Calculated properties

compound & symmetry & system & method & electrons' conductivity mass on HSE06's bands [mₑ] \\
\hline
ZnBeO2 & Pna21 & carriers: electrons & a thermal average over PBEsol's bands (fitted to HSE06's) & 0.404 \\